Calculated properties

## P on Si's site near the interface of nitrided SiO2 on the polar faces of 4H-SiC, 5.8 Å into the 4H-SiC from interface 1, the Si face, (0001), of 4H-SiC against nitrided SiO2
HSE results
remark: one site in one model; shallow levels aren't counted
stable charge across the gap of 4H-SiC: 1 e